Simulation summary

Task: estimate the r2SCAN+rVV10 result for a gain peak (mostly the Si-H stretch of SiH bonded to three Si; the lower in wavenumber of 2 such) in the infrared difference spectrum (after less before, reacting groups only, field normal to the surface, 20 cm-1 line width) of the step BH3(g) → BH2* + H* (at two bonded surface atoms (bare Si and bare Si)) on H-terminated Si(110) (apart from the reaction site) (cell area 1.3 nm²) (remark: not checked against measurements; this method's intensities are noisy on Si and Ge, and weak ones by twofold or more; the product may have lower forms).
Answer: ΔI$_{IR}$ gained per cell (equal-height single line) 8.3 km/mol

Task: estimate the r2SCAN+rVV10 result for a gain peak (mostly the N-C stretch of CH3 bonded to N) in the infrared difference spectrum (after less before, reacting groups only, field normal to the surface, 20 cm-1 line width) of the step Hf(NEtMe)4 → Hf(NEtMe)3* + NEtMe* on bare α-quartz SiO2(0001), closed by siloxane bridges (1.4 nm² cell) (remark: not checked against measurements; the product may have lower forms).
Answer: ΔI$_{IR}$ gained per cell (equal-height single line) 29 km/mol